DFT results

DFT-PBEsol gives the band of the skeletal bend at CH bonded to two C and Ru (the higher in wavenumber of 2 such; one mode per cell) at the reacting site after the step Ru(EtCp)2 → C14H17Ru* + H* (Ru(EtCp)2 dissociates at a C-H bond of an ethyl's CH3) on clean Ir(111) surface (A$_{cell}$ = 1.0 nm²) (remark: not checked against measurements; the product may have lower forms) an out-of-plane IR intensity per cell of 0.0 km/mol. DFT (LDA) gives an SnS-type monolayer of SiGeSeTe (Si and Te above, Ge and Se below) (in a form with no polar shift, on its own relaxed lattice) (remark: not checked against measurements; the gap closes, so it's sensitive to the k-mesh) an energy measured from that of the polar phase of 20.61 meV per 4-atom cell. DFT-HSE06 gives interstitial H near the interface of Al2O3 on Si(001) (0.1 Å into the Si from interface 1, the upper (001) face of Si against Al2O3, bonded to 1 O at charge +1, bonded to 1 Si at charge -1) (remark: one site in one model; this method missed its lab check) an a$_{iso}$ (29Si, atom with the most spin, q = 0) of -170.4 MHz. RPBE//rev-vdW-DF2 predicts that the elementary step (CH₃)₂NNH₂* → CH₃N(CH₂)NH₂* + H* on O-covered Mo(110) with 10.7 preadsorbed O atoms per nm² (1.12 nm² cell) (remark: the layer has a lower arrangement that the search missed; the barrier may be too high, as the path starts above the reactants' lowest state; the layer rearranges into a higher form than its reference, and a lower one may exist; any barrier to entering the layer is left out) has an E$_{TS}$ − E(gas-phase reactant) of 1.37 eV. r2SCAN+rVV10 gives a Cl atom (bonded to Si of the surface) of reacted HCl (split into Cl (on Si) and H (on Si)) on unpassivated Si(111) surface in the 2×2 adatom–rest-atom structure (coverage 0.65 × 10¹⁴ cm⁻²) (remark: the real surface's full reconstruction is left out; other products may be lower) a chlorine–silicon bond distance to the surface of 2.07 Å and a vertical offset Δz from the highest non-H atom of the pre-adsorption surface of 2.3 Å. r2SCAN-D4/SMD//B3LYP-D4 predicts that Si–N bond cleavage by H$_3$PO$_4$ together with H$_3$O⁺ in the silicon nitride cluster model Si(NH$_2$)(OH)$_2$-NHSiH$_3$ in aqueous solution (3 extra explicit H2O, [preassociated etchant] = 1 M, associative mechanism) (remark: this method missed its lab check) has a free energy of the pre-reaction complex with respect to the isolated reactants at 25 °C of -32.5 kJ mol⁻¹, a ΔG$_{TS1}$ relative to the sum of the isolated reactants (Si–O bond making, T = 25 °C) of -10.1 kJ mol⁻¹, a free-energy difference at 25 °C (first intermediate, an adduct, minus separated reactants) of -40.4 kJ mol⁻¹, a relative free energy of the second transition structure (H transfer) at 25 °C, with the sum of the isolated reactants set to zero of -26.3 kJ mol⁻¹, a relative Gibbs energy of the adduct INT2 (25 °C, separated reactants as zero) of -53.5 kJ mol⁻¹ and a Gibbs free energy change from the isolated reactants to transition state 3 (silicon–nitrogen bond scission) at 25 °C of -39.3 kJ mol⁻¹. PBEsol on HSE06 geometries predicts that the $\mathrm{Rh_{Hf}}$ defect in ordered Hf$_{0.5}$Zr$_{0.5}$O$_2$ (space group Pc) (polar orthorhombic phase, Hf and Zr in alternate (001) planes, charge +1, spin 1, about C1 symmetry, nucleus: Zr with 7 O at 2.06 to 2.28 Å, 3.64 Å from the atom with the most spin) has a Voronoi spin population of the atom of 0.007 electrons. HSE06-D3(BJ)//r2SCAN+rVV10 predicts that the reaction O-Si(NCO)3* + H2O → O-Si(NCO)2(OH)* + HNCO (co-reactant's ligand exchange; following O-H* + Si(NCO)4 → O-Si(NCO)3* + HNCO; the grafted Si is bonded to one O of the surface) on amorphous SiO$_2$ with a surface OH density of 4.1 nm⁻² (lateral cell size 1.45 nm²) (remark: one patch of a glass that a learned potential made) has a computed HOMO–LUMO gap of the thin slab before reaction (including surface states) of 7.03 eV, a top of the slab's occupied states referenced to vacuum before the step of -8.86 eV, a vacuum-referenced LUMO level of the slab prior to the reaction of -1.83 eV, a computed band gap of the thin slab at the transition state (surface states included) of 6.39 eV, a computed E$_{gap}$ (thin slab, incl. surface states, after reaction, any gas product removed) of 7.37 eV and an E$_{HOMO}$ (slab, vs. vacuum, after reaction, any gas product removed) of -8.93 eV. r2SCAN ΔSCF predicts that an O atom (neighbours Zn at 1.96 Å (which has 4 O), Zn at 2.09 Å (4 O), Zn at 2.10 Å (4 O), In at 2.21 Å (5 O); 3.03 Å from the defect) at an O vacancy (charge +2; the missing O was bonded to 4 Zn; nearest metals Zn at 2.0 Å, Zn at 2.4 Å, Zn at 2.8 Å, Zn at 2.8 Å and Zn at 3.1 Å) in amorphous In-Zn-O with In:Zn = 1:2 (remark: not checked against measurements; a learned potential made the glass; includes a lasting rearrangement of the glass; without the cell's charged background, about 0.2 eV higher per unit of positive charge) has a core-electron binding energy shift ΔCEBE of O 1s from the O mean in the defect-free film of 0.32 eV. RPBE ΔSCF on r2SCAN+rVV10 geometries predicts that a surface Rh atom (bonded to 9 Rh, and to O of the adsorbate; 0.1 Å above the adsorbate-free surface's top heavy atom; one of 3 alike) beside the adsorbed product of the step OMe* → O* + CH3* (earlier: OMe is adsorbed alone) on clean Rh(111) surface (coverage 1.01 × 10¹⁴ cm⁻²) (remark: the product may have lower forms) has a BE(Rh 3d5/2) relative to the Fermi edge with single-line experimental calibration of 307.08 eV and a Rh 3d5/2 BE shift from the substrate signal of -0.14 eV. DFT-r2SCAN predicts that an O atom (bonded to 2 Ga and 1 Zn; 2.48 Å from the defect) at interstitial H (charge -1; as H on metal; nearest metals Ga at 1.7 Å, In at 2.2 Å, Ga at 2.8 Å, Zn at 2.9 Å and In at 3.0 Å) in amorphous mixed oxide of indium, gallium and zinc in the atomic proportions 2:3:1 (remark: not checked against measurements; a learned potential made the glass; usually not the lowest form at this charge; includes a lasting rearrangement of the glass; without the cell's charged background, about 0.2 eV higher per unit of positive charge; with the core hole its sign may differ) has an O 1s binding energy shift in the initial-state approximation, relative to the O mean in the pristine film of -0.07 eV and an O 1s BE shift (initial state only, same atom, defective minus pristine) of -0.03 eV. LAK on r2SCAN geometries predicts that an O atom (bonded to 1 Ga and 2 Zn; 2.92 Å from the defect) at interstitial H (charge +1; as a hydroxyl; nearest metals Zn at 2.4 Å, Ga at 2.5 Å, Zn at 2.6 Å, Ga at 2.6 Å and Zn at 2.8 Å) in amorphous Ga-Zn-O with Ga:Zn = 1:5 (remark: such values missed their lab check; a learned potential made the glass) has a nuclear quadrupole coupling constant C_Q of ¹⁷O of -3.41 MHz. r2SCAN+rVV10 gives the reaction GaCl(g) + H* → GaHCl* (insertion in a surface bond) at a surface N atom on hydrogen-covered AlN(000-1) (three in four outer atoms covered by H, A = 1.00 nm²) (remark: not checked against measurements) a transition-state energy above the adsorbed reactants of 1.72 eV, a transition-state energy relative to the separated reactants of 0.23 eV and an E$_a$ (reverse) of 1.22 eV. RPBE-D3//r2SCAN+rVV10 gives Sn(NMe2)4 adsorbed on amorphous HfO2 with 6.7 F per nm² (non-dissociative adsorption, θ = 0.84 nm⁻²) (remark: not checked against measurements; one small patch, and a learned potential made the glass; the surface is metastable, as it has a lower form) an adsorption energy E$_{ads}$ (negative = exothermic) of -2.36 eV. PW6B95-D3(BJ)//ωB97X-D3(BJ) predicts that the gas-phase abstraction Rh(MeCp)(chd) + O → Rh(cyclo[CH2CHCHCHCHCH])(MeCp) + OH (chd: 1,3-cyclohexadiene) (remark: the same calculation in ωB97M-V missed its lab check on transition metals' reaction enthalpies) has a ΔH$_{rxn}$ at 298 K of -92.6 kJ mol⁻¹. DFT-r2SCAN gives Os migration by the vacancy mechanism in MoC (space group P-6m2) (on Mo's site, paired with a vacancy of Mo) (remark: this method missed its lab check) an activation energy for diffusion with a frozen-in vacancy concentration of 3.09 eV. r2SCAN + Landauer transport gives the symmetric tilt grain boundary in hcp Ti with tilt axis [1-210] and grain boundary plane (10-15) (remark: this method missed its lab check) a spin-resolved specific resistance (spin up) of 4.81 fΩ m² and a spin-down channel area-specific resistance of 4.36 fΩ m². PBEsol with a finer k-mesh on r2SCAN+rVV10 geometries gives the short-circuited Ir/PbZr$_{0.5}$Ti$_{0.5}$O$_3$/Ir heterostructure (tetragonal P4mm film, all layers (001)-oriented) (16 cation planes thick, ending in (Zr,Ti)O2 below and PbO above, ordered alloy, fcc Ir strained to fit the film, abrupt single-domain model, polarized away from the top interface) (remark: the same calculation in HSE06 missed its lab check; a band edge is near the Fermi level in r2SCAN+rVV10, so carriers may spill into the film) a Schottky barrier for electrons Φ$_{Bn}$ (P away from the contact) of 1.25 eV, an n-type SBH (polarization into the interface) of 0.09 eV, a hole injection barrier at the electrode from which the polarization points away of 1.16 eV and a Schottky barrier for holes Φ$_{Bp}$ (P toward the contact) of 2.31 eV. rev-vdW-DF2 on r2SCAN+rVV10 geometries gives the reaction Ta-O + HCl → Ta-Cl + H-O of one molecule with one Ta-O bond in Ta$_2$O$_5$ glass (one bond selected for low E$_{TS}$, r = 2.01 Å, CN(attacked Ta) = 5 O, CN(leaving O) = 3 Ta, θ(Ta–O–Ta) = 100° and 141° relative to the bond) (remark: not checked against measurements; a learned potential made the glass; the search is unsure in glasses with a metal) an energy of the pre-reaction complex relative to the gas-phase molecule and the bare glass of 0.14 eV. DFT-PBEsol gives the band of the bend of OH bonded to two La (mixed with the bend of OH bonded to three La; the 3rd highest in wavenumber of 3 such; one mode per cell) at the reacting site before the step O-H* + MoO2Cl2 → O-MoO2Cl* + HCl on hydroxylated hexagonal La2O3(0001), with 10.0 OH per nm² (1.2 nm² cell) (remark: not checked against measurements; one of several forms of this termination; rough, from few k-points) an integrated IR absorption intensity per cell, summed over both in-plane polarisations of 48 km/mol. transition-state theory with Eckart tunneling on r2SCAN-D4//ωB97X-D3(BJ) gives the gas-phase protolysis Pt(acac)2 + (CH3)3CNH2 → Pt((CH3)3CNH)(acac) + Hacac (Hacac: acetylacetone (enol), acac: acetylacetonate) (remark: the same calculation in ωB97M-V missed its lab check on rates) a base-10 logarithm of the limiting high-pressure rate constant k$_∞$ in cm³ molecule⁻¹ s⁻¹ at 100 °C of -27.0, a base-10 logarithm of the limiting high-pressure rate constant k$_∞$ in cm³ molecule⁻¹ s⁻¹ at 200 °C of -24.0, a base-10 logarithm of the limiting high-pressure rate constant k$_∞$ in cm³ molecule⁻¹ s⁻¹ at 300 °C of -22.5 and a base-10 logarithm of the limiting high-pressure rate constant k$_∞$ in cm³ molecule⁻¹ s⁻¹ at 400 °C of -21.4. DFT-PBEsol gives a single Au adatom on 3% biaxially tensile-strained Cu(110) (remark: the same calculation in r2SCAN+rVV10 missed its lab check on metal adatoms) an adatom binding energy relative to the free atom (negative = bound) of -3.986 eV. rev-vdW-DF2 gives the reaction Rh(CH2CHCH2)(CO)2* + H* → Rh(CO)2* + CH3CHCH2* on Al/Rh-terminated RhAl(110) precovered with 7.9 H per nm² (1.01 nm² cell) (remark: the barrier may be too low, as DFT didn't follow the whole path; DFT didn't follow the whole path) a stretched Rh-C bond length in the TS geometry (bond breaking) of 2.24 Å, a C–H distance in the transition state, forming bond of 1.81 Å, an absolute value of the transition-state imaginary frequency, frozen slab of 637 cm^-1, a transition-state net Bader charge of the adsorbate of -1.19 e and a ZPVE correction to the forward barrier height of -0.04 eV. LAK on r2SCAN geometries gives an O atom (bonded to 3 Ga; 2.48 Å from the defect) at an O vacancy (charge +2; the missing O was bonded to 4 Ga; nearest metals Ga at 2.1 Å, Ga at 2.1 Å, Ga at 2.3 Å, Ga at 2.4 Å and Ga at 3.1 Å) in Ga$_2$O$_3$ in the amorphous phase (remark: such values missed their lab check; a learned potential made the glass) a nuclear quadrupole coupling constant C_Q of ¹⁷O of 6.57 MHz.